Computed values

When Au$_3$ScZr$_2$ (Cmmm) is calculated with r²SCAN, the fractional change in magnetic moment per fractional change in volume is 0.80 and the bulk modulus is 130 GPa. When Mg$_3$Rh$_5$ (Cmmm) is calculated with r²SCAN, the fractional change in magnetic moment per fractional change in volume is 9.02 and the bulk modulus is 152 GPa. When AsSbSc$_2$Ti$_2$ (I4mm) is calculated with r²SCAN, the fractional change in magnetic moment per fractional change in volume is 2.04 and the bulk modulus is 100 GPa. We ran r²SCAN+rVV10 on antifluorite Br$_6$IrK$_2$ and found that its fractional change in magnetic moment per fractional change in volume is 0.07 and its bulk modulus is 21.1 GPa. When Hf$_2$Sc$_4$Zr (Immm) is calculated with r²SCAN, the fractional change in magnetic moment per fractional change in volume is -0.36 and the bulk modulus is 72.3 GPa. We ran r²SCAN on MgTiCo2 (Fm-3m) and found that its fractional change in magnetic moment per fractional change in volume is 2.68 and its bulk modulus is 115 GPa. When GeLaNb (P4/nmm) is calculated with r²SCAN, the fractional change in magnetic moment per fractional change in volume is 1.04 and the bulk modulus is 71.6 GPa. When Ni2CoTi3(PO4)6 (P1) is calculated with r²SCAN+U, the fractional change in magnetic moment per fractional change in volume is 0.00 and the bulk modulus is 139 GPa.